First-principles data

harmonic transition-state theory on rev-vdW-DF2 gives the reaction HCOOH* → HCOO* + H* on Ru(0001) precovered with 2.5 acac per nm² (1.59 nm² cell, acac: acetylacetonate) (remark: this method missed its lab check on clean surfaces' barriers; any barrier to entering the layer is left out) a log10 of the reaction probability per collision from the gas (300 °C, if the layer doesn't block it) of -0.5. harmonic transition-state theory on rev-vdW-DF2 gives the reaction Ir(CH2CHCH2)3* → Ir(CH2CHCH2)2(CH2CCH2)* + H* on Ir(111) precovered with 5.0 O per nm² (1.61 nm² cell) (remark: this method missed its lab check on clean surfaces' barriers; any barrier to entering the layer is left out; may be too fast, as any rise to the separated fragments isn't counted) a log10 of the reaction probability per collision from the gas (300 °C, if the layer doesn't block it) of 0.0.